Simulation summary

formula & space group & case & method & result \\
\hline
GaSeS & No. 1 & - & HSE & computed widest gap near the Fermi level 1.780 eV; computed gap between filled and empty levels 1.780 eV \\
ordered W₀.₅Mo₀.₅S₁.₂₅Te₀.₇₅ & No. 6 & substitutional Sb impurity at the Te site (SbTe) (site 1 of 3), 1 in 6 & r2SCAN+D3(BJ)-ATM & computed widest gap near the Fermi level 0.390 eV; computed gap between filled and empty levels 0.000 eV \\
AgAlGeS₄ & No. 82 & neutral missing S atom (VS), 35-atom cell & r²SCAN & mean outward shift of the defect site's first shell of neighbours -0.080 Å; largest shift of a host atom 0.583 Å \\
MnO2 & - & (001) film, about 10 Å thick, with S for the outermost O & r²SCAN & ionization potential 6.08 eV \\